Sr3Si0.625Ge0.375O [Pnma], disordered solid solution by HSE06 hybrid DFT -> computed band gap with spin-orbit coupling 0.68 eV, computed gap bowing 0.06 eV
Y0.625Bi0.375VO4 [I41/amd], random alloy by HSE06 hybrid DFT -> computed band gap with spin-orbit coupling 4.14 eV
CuxAg1−xGaS2 (x = 0.375) [I-42d], disordered solid solution by HSE06 hybrid DFT -> computed band gap with spin-orbit coupling 2.08 eV, computed gap bowing 0.52 eV
Mg2.25Sn0.75N2 [Ia-3], random alloy by HSE06 hybrid DFT (remark: The cell didn't keep the structure that is given, since its atoms moved up to 1.9 Å from their sites and it was strained by 6%, so its values are those of a distorted form) -> computed band gap with spin-orbit coupling 1.22 eV
WS0.5Se1.5 [P63/mmc], random alloy by HSE06 hybrid DFT -> computed band gap with spin-orbit coupling 1.45 eV, computed least direct gap 2.00 eV, computed gap bowing 0.01 eV
LuNbxTa1−xO4 (x = 0.9) [C2/c], disordered solid solution by HSE06 hybrid DFT -> computed band gap with spin-orbit coupling 5.21 eV, computed least direct gap 5.33 eV, computed gap bowing 0.55 eV
(BixAs1−x)2S3 (x = 0.625) [Pnma], disordered solid solution by HSE06 hybrid DFT -> computed band gap with spin-orbit coupling 1.74 eV, computed least direct gap 2.31 eV
Ba6IrIn [C2/m] by r²SCAN+rVV10 -> computed band gap with spin-orbit coupling 0.00 eV
(LuxIn1−x)2Si2O7 (x = 0.75) [C2/m], disordered solid solution by HSE06 hybrid DFT -> computed band gap with spin-orbit coupling 5.58 eV, computed gap bowing 2.32 eV, bowing with spin-orbit coupling 2.40 eV
Ba5NbTa3O15 [P-3m1], disordered solid solution by HSE06 hybrid DFT -> computed band gap with spin-orbit coupling 4.28 eV, computed least direct gap 4.38 eV, computed gap bowing 0.64 eV, bowing with spin-orbit coupling 0.42 eV
GexSn1−xSe (x = 0.5) [Pnma], disordered solid solution by HSE06 hybrid DFT -> computed band gap with spin-orbit coupling 1.22 eV, computed least direct gap 1.52 eV, computed gap bowing 0.20 eV
HgS1−xTex (x = 0.619) [P3_221], disordered solid solution by HSE06 hybrid DFT -> computed band gap with spin-orbit coupling 1.31 eV, computed least direct gap 1.48 eV, computed gap bowing 0.50 eV
ScVxAs1−xO4 (x = 0.25) [I4_1/amd], disordered solid solution by HSE06 hybrid DFT -> computed band gap with spin-orbit coupling 5.05 eV
InxGa1−xSe (x = 0.896) [P-6m2], disordered solid solution by HSE06 hybrid DFT -> computed band gap with spin-orbit coupling 1.19 eV, computed gap bowing 0.13 eV
GexMg1−xTe (x = 0.867) [R3m], disordered solid solution by HSE06 hybrid DFT -> computed band gap with spin-orbit coupling 1.00 eV, computed least direct gap 1.23 eV, computed gap bowing 0.96 eV
CdxZn1−xSe (x = 0.371) [F-43m], disordered solid solution by HSE06 hybrid DFT -> computed band gap with spin-orbit coupling 1.91 eV, computed gap bowing 0.42 eV
SnS1−xTex (x = 0.1) [Pnma], disordered solid solution by HSE06 hybrid DFT -> computed band gap with spin-orbit coupling 1.13 eV, computed least direct gap 1.45 eV
YxBi1−xVO4 (x = 0.875) [I4_1/amd], disordered solid solution by HSE06 hybrid DFT -> computed band gap with spin-orbit coupling 4.24 eV
GaSb1−xAsx (x = 0.889) [F-43m], disordered solid solution by HSE06 hybrid DFT -> computed band gap with spin-orbit coupling 1.15 eV, computed gap bowing 1.20 eV
As2Te2.222Se0.778 [C2/m], disordered solid solution by HSE06 hybrid DFT -> computed band gap with spin-orbit coupling 0.75 eV, computed least direct gap 0.93 eV, computed gap bowing 0.26 eV
CaxMg1−xO (x = 0.108) [Fm-3m], disordered solid solution by HSE06 hybrid DFT -> computed band gap with spin-orbit coupling 6.25 eV, computed gap bowing 2.72 eV
MgSixGe1−xN2 (x = 0.625) [Pna2_1], disordered solid solution by HSE06 hybrid DFT -> computed band gap with spin-orbit coupling 5.03 eV, computed least direct gap 5.31 eV, computed gap bowing 0.32 eV
GexCd1−xSe (x = 0.95) [Pnma], disordered solid solution by HSE06 hybrid DFT -> computed band gap with spin-orbit coupling 1.34 eV
ZnTe1−xSex (x = 0.378) [F-43m], disordered solid solution by HSE06 hybrid DFT -> computed band gap with spin-orbit coupling 1.90 eV, computed gap bowing 1.12 eV
Sc3.875Al0.125C3 [I-43d], random alloy by HSE06 hybrid DFT -> computed band gap with spin-orbit coupling 1.08 eV, computed least direct gap 1.10 eV, computed gap bowing 9.26 eV
Ga0.75Al1.25O3 [C2/m], random alloy by HSE06 hybrid DFT -> computed band gap with spin-orbit coupling 5.44 eV, computed least direct gap 5.65 eV, computed gap bowing 1.00 eV
(LuxIn1−x)2Si2O7 (x = 0.25) [C2/m], disordered solid solution by HSE06 hybrid DFT -> computed band gap with spin-orbit coupling 4.95 eV, computed gap bowing 1.15 eV, bowing with spin-orbit coupling 1.39 eV
ZrSe0.75S2.25 [P21/m], random alloy by HSE06 hybrid DFT -> computed band gap with spin-orbit coupling 1.76 eV, computed least direct gap 1.86 eV, computed gap bowing 0.40 eV
GdSnO [P4/nmm] by r2SCAN meta-GGA -> computed band gap with spin-orbit coupling 0.00 eV
Sc2SbS [Pnma] by r2SCAN meta-GGA -> computed band gap with spin-orbit coupling 0.00 eV
GaSe1−xSx (x = 0.896) [P6_3/mmc], disordered solid solution by HSE06 hybrid DFT -> computed band gap with spin-orbit coupling 2.29 eV, computed least direct gap 2.67 eV, computed gap bowing -0.05 eV
BaSrSiO4 [Pnma], disordered solid solution by HSE06 hybrid DFT (remark: The cell didn't keep the structure that is given, since the atoms of one kind of site moved 0.28 Å together, so its values are those of a distorted form) -> computed band gap with spin-orbit coupling 6.33 eV